Computed values

Compound; Symmetry; System; Theory; Remark; Theoretical electronic band gap [eV]; measured
monoclinic LaO2(010); C2/m, no. 12; 6.1-Å-thick slab; DFT (LDA); -; 2.06; -
rhombohedral In3Ga2As2Sb3; R3m, no. 160; -; hybrid DFT (HSE06); -; 0.00; -
monoclinic strontium metatantalate(010); C2/m, no. 12; 7.7-Å-thick slab; HSEsol; -; 5.25; bulk SrTa2O6 (phase not stated): band gap 4.4 eV (powder)
trigonal PdNi; P3m1, no. 156; -; WC; -; 0.00; -
orthorhombic YRhZn2Cd2; Imm2, no. 44; -; hybrid DFT (HSE06); -; 0.22; -
HgP2; P43212; (001) surface, 9.8 Å film; DFT-PBEsol; -; 1.21; -
ZrIrSi; -; slab model of the (100) surface, approximately 13 Å thick, with Pb on the outermost Si sites; DFT-PBEsol; -; 0.00; -
CrGaSe3; P21/m; -; BEEF-vdW; -; 0.70; -
tetragonal Tl2ZnF4(100); I4/mmm, no. 139; 10.3-Å-thick slab; DFT (r2SCAN); -; 3.59; -
A-type lanthanum(III) oxide(10-11); -; 11.8-Å-thick slab; HISS+SOC; -; 2.22; bulk La2O3 (P-3m1): band gap 6.0 eV
orthorhombic Ti2Ni2GeSi(010); Pmc2_1, no. 26; 21.1-Å-thick slab; HISS; -; 0.00; -
SnGeSe4; P-42c; (101) surface, 5.0 Å film; DFT-PBEsol; -; 1.51; -
trigonal Ba6Pd2Zn(11-20); P-31m, no. 162; 11.8-Å-thick slab; hybrid DFT (HSE06); -; 0.00; -
ScAuIn; -; slab model of the (11-20) surface, approximately 9 Å thick, with Al on the outermost In sites; hybrid DFT (HSE06); -; 0.00; -
orthorhombic CaLaNiCu(010); Amm2, no. 38; 5.9-Å-thick slab; hybrid DFT (HSE06); -; 0.00; -
In2Te3; R-3c; (0001) surface, 13.3 Å film; TASK; -; 0.00; bulk In2Te3 (F-43m): band gap 1.0 eV (298 K)
orthorhombic Cd3Zn2S3Se2(100); Imm2, no. 44; 4.0-Å-thick slab; hybrid DFT (HSE06); -; 2.93; -
hexagonal scandium polonide(11-20); P6_3/mmc, no. 194; 8.0-Å-thick slab; sX-LDA; doubtful: the gap is so narrow that the bands may be crossed or inverted; 0.02; -
monoclinic SrCuSi2; P2_1/m, no. 11; -; hybrid DFT (HSE06); -; 0.00; -
tetragonal YScSb(100); P4/nmm, no. 129; 8.6-Å-thick slab; r2SCAN+SOC; -; 0.00; -
monoclinic AgAs2; P2_1/c, no. 14; -; hybrid DFT (HSE06); -; 1.01; -
tetragonal Na2SrCoO4(100); I-4, no. 82; 5.7-Å-thick slab; hybrid DFT (HSE06); -; 2.74; -
tetragonal Pb4ZnCdSn2Te8; I4/mmm, no. 139; -; hybrid DFT (HSE06); -; 0.00; -
orthorhombic TaRh6Pt5(010); Cmmm, no. 65; 5.8-Å-thick slab; r2SCAN+SOC; -; 0.00; -
tetragonal ZrIn2(001); I4_1/amd, no. 141; 6.8-Å-thick slab; DFT (r2SCAN); -; 0.00; -
monoclinic Sb2AsSe2; C2/m, no. 12; freestanding sheet, 2L; HSE12s+SOC; -; 0.81; -
monoclinic Sc2Sb2Se3Te3; Cm, no. 8; freestanding sheet, 2L; HSEsol+SOC; doubtful: the gap is so narrow that the bands may be crossed or inverted; 0.02; -
tetragonal Co5CuGa4(110); P4/mmm, no. 123; 6.0-Å-thick slab; HSE12s; -; 0.00; -
Pt4Ag2Se3S3; P3m1; -; DFT (LDA); doubtful: the gap is so narrow that the bands may be crossed or inverted; 0.02; -
trigonal Sc3AgIn2(10-10); P-3m1, no. 164; 12.8-Å-thick slab; HSEsol; -; 0.00; -
Cs2UO4; I4/mmm; (100) surface, 4.4 Å film; hybrid DFT (HSE06); -; 3.62; -
rhombohedral In5NP4(11-20); R3m, no. 160; 4.0-Å-thick slab; DFT (r2SCAN); -; 1.99; -